DFT results

| formula | symmetry | system | theory | me* [m_0] |
|---|---|---|---|---|
| lead tin hafnium sulfide Pb2SnHfS6 | Amm2 | on the lattice of Pb2SnTiS6 | PBEsol | 0.88 |
| InPO4 (indium(III) phosphate) | Cmmm | - | PBEsol | 0.24 |